SrSi$_7$P$_{10}$ (space group P1) by r²SCAN => maximum e$_{33}$ over all directions 0.52 C/m², maximum longitudinal piezoelectric strain coefficient 5.9 pC/N, highest shear-mode piezoelectric charge coefficient 14.9 pC/N, unsigned hydrostatic piezo coefficient d$_h$ 2.1 pC/N, max. longitudinal piezo voltage constant g 40.4 mV m/N, (k_t²)_max 1.4 %
Ba$_6$AsP$_3$ (space group R3) by r²SCAN+rVV10 and r²SCAN => maximum e$_{33}$ over all directions 0.12 C/m², maximum longitudinal piezoelectric strain coefficient 5.4 pC/N, highest shear-mode piezoelectric charge coefficient 6.0 pC/N, unsigned hydrostatic piezo coefficient d$_h$ 2.6 pC/N, max. longitudinal piezo voltage constant g 35.9 mV m/N, (k_t²)_max 0.3 %
chalcopyrite magnesium silicon arsenide by r²SCAN => maximum e$_{33}$ over all directions 0.14 C/m², maximum longitudinal piezoelectric strain coefficient 1.7 pC/N, highest shear-mode piezoelectric charge coefficient 4.8 pC/N, unsigned hydrostatic piezo coefficient d$_h$ 0.0 pC/N, max. longitudinal piezo voltage constant g 17.8 mV m/N, (k_t²)_max 0.2 %
MgZnO2 (space group I-42d) by r²SCAN => maximum e$_{33}$ over all directions 0.90 C/m², maximum longitudinal piezoelectric strain coefficient 6.0 pC/N, highest shear-mode piezoelectric charge coefficient 10.4 pC/N, unsigned hydrostatic piezo coefficient d$_h$ 0.0 pC/N, max. longitudinal piezo voltage constant g 85.5 mV m/N, (k_t²)_max 5.3 %